First-principles data

We ran r2SCAN+rVV10 on an I atom (bonded to 3 Pd of the surface; one of 2 alike) of reacted SiH2I2 (split into SiH (on Pd), H (on Pd) and 2 × I (on Pd)) on clean (111) surface of palladium (coverage 0.95 per nm²) (remark: other products may be lower) and found that its shortest I–Pd_surf bond distance is 2.65 Å, its longest I–Pd bond length to the surface is 2.68 Å and its height relative to the topmost heavy atom of the surface before adsorption is 2.1 Å.